First-principles data

When magnesium zinc oxide (MgZn<sub>2</sub>O<sub>3</sub>) (#164) is calculated with PBE, the unit cell dimension a is 3.050 Å, the c is 7.447 Å, the crystallographic density D<sub>x</sub> is 5.622 g/cm3, the average nearest-neighbor distance is 2.145 Å, the distance from magnesium to the closest atom in its first coordination shell is 2.125 Å and the longest Mg–neighbour distance in the first coordination sphere is 2.125 Å. When Ga2Al2N3As (Pm) is calculated with PBE, the DOS near E<sub>F</sub> (about ±0.2 eV) is 0.026 states/eV per atom.